Calculated properties

With PBEsol+D3(BJ), we obtain for MgHg2Se3 in P-3m1 (remark: doubtful: it includes the strain energy of another functional's geometry) a ΔHf of -0.45 eV atom⁻¹.

Calculations on Mg3Y4Fe2 in P2/m with MACE-MPA-0 (machine-learned potential) yield an average volume per atom of 24.7 Å3/atom.

Calculations on Fe2Co2Cu5Au3 in Cm (-1% biaxial strain in the (001) plane) with DFT (PBEsol) yield an average volume per atom of 12.7 Å3/atom.

Calculations on Mn₈CoNi₃Al₄ in P4̄3m (+1.6% [110] uniaxial strain) with DFT (PBEsol) (remark: doubtful) yield a theoretical bandgap of 0.00 eV.